Simulation summary

aqueous-phase Si–Cl cleavage through H₃PO₄ attack on a Si(SiH₃)₃–Cl cluster representing silicon after halogen etching, 3 additional explicit water molecules, 1 M etchant, associative mechanism by r²SCAN-D4/SMD//B3LYP-D4 (remark: this method missed its lab check; the change with temperature is unreliable; rough, as its top isn't a saddle) => log10 of the Eyring rate constant per bond (s⁻¹) at 80 °C and 1 M etchant 3.9, log10 of the Eyring rate constant per bond (s⁻¹) at 160 °C and 1 M etchant 3.5
wurtzite GaN with Ca on 33.3% of the cation sites and Nb on 16.7% of the cation sites, stress-free, one quasi-random Ga24Ca16Nb8N48 cell, uniform polarization reversal through the layered hexagonal structure by DFT (LDA) (remark: not checked against measurements) => switching barrier Eb 92.7 meV per formula unit, ΔE between final and initial polarization states, E_final − E_initial, with dopants kept on their original sites -6.5 meV per formula unit, spontaneous polarization Ps (half the switched charge along c) 110.7 μC/cm²
product complex of the gas-phase protolysis Rh(C2H4)2Cp + CH3CH2OH → Rh(CH3CH2O)(C2H4)2 + CpH, in the singlet electronic state by ωB97X-D3(BJ) => distance between the Rh and C atoms whose bond is broken in the reaction 2.21 angstrom, MBO(Rh–C) for the bond broken during the reaction 1.10, distance between the H and O atoms whose bond is broken in the reaction 4.75 angstrom, MBO(H–O) for the bond broken during the reaction 0.00, distance between the Rh and O atoms that become bonded in the reaction 1.96 angstrom, Rh-O MBO (bond formed on reaction) 0.60
clean Si(001)-2×1, with its top two layers of Ge, neutral N atom on Si's site, 2.36 nm² cell by r²SCAN+rVV10 (remark: includes a rearrangement of the surface) => average N–host bond length, third atomic layer, beneath a dimer row 2.01 angstrom, average length of the N–host bonds in the fourth atomic layer, in the trough between dimer rows 1.83 angstrom, mean N–host bond length in the fourth atomic layer (under a dimer row) 1.82 angstrom, average N–host bond length for N in the sixth atomic layer 1.84 angstrom